Calculated properties

Calculations on Li6Hf2Zr5TiNi8In6Pb2 in Cm (temperature: 300) with Boltzmann equation in r2SCAN yield a directionally averaged lattice thermal conductivity κ_L at 300 K from the r2SCAN phonon BTE of 4.18 W m-1 K-1, a lattice contribution to the thermal conductivity along the least conducting axis at 300 K, calculated by solving the BTE with the r²SCAN functional of 3.54 W m-1 K-1, a max/min LTC anisotropy at 300 K (DFT-r2SCAN + BTE) of 1.43, a mean relative spectral width of the phonon modes at 300 K from Boltzmann transport theory at the r²SCAN level of 0.60 % and an off-diagonal share of the lattice thermal conductivity at 300 K from r2SCAN Boltzmann transport of 5.32 %.
With PBEsol, we obtain for Hf4CN3 in R-3m a magnetic moment of 0.00 μB per atom.